With r2SCAN, we obtain for BaRuIn3 (R-3m) a unit cell dimension a of 7.334 angstrom and a unit-cell edge length c of 8.981 angstrom.
Calculations on a (001) surface slab of ScIrAl$_2$ (about 14 Å thick (on the ordered crystal's own axes), with Tl for the outermost Al) with rev-vdW-DF2 yield a vacuum work function of 4.2 eV.
Calculations on a P-for-Te substitution in CdZn$_2$S$_2$Te (Imm2, #44) (1 in 5) with PBEsol (remark: doubtful: it relaxed to a cell whose proportions differ from the given one's by over 8%) yield an energy of substitution of 0.8 eV.
Calculations on a Sc$_2$CrH$_6$(111) slab (Fm$\bar{3}$m, #225) (3.7 Å film) with HSE06 yield an ionization potential of 3.5 eV.
Calculations on a neutral Al-on-Ga antisite (next to 4 As) in Ga2Al3PAs4 (Imm2) (30-atom cell) with DD-r2SCANH yield a computed widest DOS gap near the Fermi level E$_F$ of 2.288 eV and a computed E$_{gap}$ (HOMO-LUMO) of 2.288 eV.
Calculations on neutral Ti on the Mo site (next to 1 Se and 5 Te) in TiMo$_3$Se$_3$Te$_5$ (P1, #1) (24-atom cell, from the pure elements) with r2SCAN (remark: doubtful: it includes the strain energy of another functional's geometry) yield a ΔE$_f$ of -0.5 eV.
With r2SCAN, we obtain for a HgP$_2$(100) slab (Pna2$_1$, #33) (9.8 Å film) an ionization potential of 4.9 eV.
With BLYP, we obtain for Mg substituting for Ge in chalcopyrite CdGeAs2 (I-42d) (1 in 8) (remark: doubtful: it includes the strain energy of another functional's geometry) an energy of substitution of -0.3 eV.
Calculations on an Au-for-Ni substitution in ScNi$_4$Ga (F$\bar{4}$3m, #216) (1 in 16) with WC yield a mean density of states in a window of roughly ±0.4 eV centred on E$_F$ of 0.778 states/eV per atom.
With r2SCAN, we obtain for a neutral Sc vacancy defect (8-fold site) in MgSc$_4$PtCu$_2$ (R$\bar{3}$m, #166) (32-atom cell) a mean outward relaxation of the nearest neighbours around the defect of -0.166 angstrom and a largest host-atom relaxation distance of 0.770 angstrom.
With PBEsol, we obtain for Ag$_2$In$_3$Sn$_3$ (C222, #21) a formation energy per atom of 0.0 eV atom⁻¹.
With HSE06, we obtain for Sr2Sb2O2Se3 (C2/m) a 50th-percentile optical transition energy of 3.336 eV.
With vdW-DF2, we obtain for Li$_4$SSe (P4/mmm, #123) a computed band gap E$_g$ of 3.2 eV.
Calculations on a CaGa$_3$Al(100) slab (I4mm, #107) (13.0 Å film) with OFR2 (remark: doubtful: it includes the strain energy of another functional's geometry) yield a surface formation energy of 0.8 J m⁻².
With r2SCAN, we obtain for a Rb-for-Ba substitution (next to 6 Ba, 3 Pt and 4 Si) in Ba$_2$PtSi (Amm2, #38) (1 in 16) a unit cell dimension a of 4.514 angstrom, a unit cell dimension b of 5.148 angstrom, a unit-cell edge length c of 10.86 angstrom, a ⟨d$_{NN}$⟩ (dopant site, 13-fold coordination) of 3.775 angstrom and a relative variation of the volume per atom of 0.444 %.
Calculations on a neutral Pd vacancy defect (8-fold site) in Pd$_8$AuSn$_6$ (R$\bar{3}$, #148) (30-atom cell) with r2SCAN yield a mean density of states in a window of roughly ±0.4 eV centred on E$_F$ of 0.385 states/eV per atom.
With HISS, we obtain for the (100) surface of CaInO2Cl (C2/m) (5.4 Å film) an ionization potential of 8.0 eV.
Calculations on the (10-10) surface of In3Se (R-3m) (6.8 Å film) with HSE06 yield a vacuum work function of 4.0 eV.
Calculations on AgZn$_2$MnS$_4$ (I$\bar{4}$2m, #121) with r2SCAN yield a unit cell dimension a of 5.397 angstrom and a unit-cell edge length c of 11.29 angstrom.
Calculations on PdNi$_3$ (R$\bar{3}$m, #166) with LDA yield a mean density of states in a window of roughly ±0.2 eV centred on E$_F$ of 1.698 states/eV per atom, a Fermi velocity averaged over the Fermi surface of 2.453 10⁵ m/s, a spin polarisation of the electronic states near the Fermi level of -76.53 % and a largest on-site spin moment of 0.673 Bohr magnetons.
Calculations on a neutral P vacancy defect (site 2 of 3) in Ga$_7$P$_3$As$_2$Sb$_2$ (Cm, #8) (42-atom cell) with r2SCAN yield a mean outward relaxation of the nearest neighbours around the defect of -0.562 angstrom and a largest host-atom relaxation distance of 2.305 angstrom.
With r2SCAN, we obtain for FeAl$_5$ (I4/mcm, #140) a mean density of states in a window of roughly ±0.4 eV centred on E$_F$ of 0.575 states/eV per atom.
With HISS, we obtain for a NbVRu$_2$(110) slab (P4/mmm, #123) (4.1 Å film) a computed band gap E$_g$ of 0.0 eV.
Calculations on a Ti$_2$Pt$_2$InBi(110) slab (I$\bar{4}$2d, #122) (6.6 Å film) with MACE-MPA-0+D3(BJ) (machine-learned potential) yield a surface formation energy of 1.6 J m⁻².